HISS predicts that the •Ge≡O3 defect near the GeO2/Ge(001) interface (3.7 Å into the amorphous GeO2 from interface 2, total charge 0, reaction: Ge-Cl + H2O → Ge-OH + HCl) (remark: one path at one site in one model; not checked against measurements) has an E_rel of the initial state (ref. charge-neutral passivated site alone and free H2O) of 0.22 eV, an E(TS) w.r.t. isolated passivated site (q = 0) + gas-phase H2O of 0.94 eV and an energy of the final state with respect to the neutral passivated site alone and a free H2O molecule of -0.21 eV.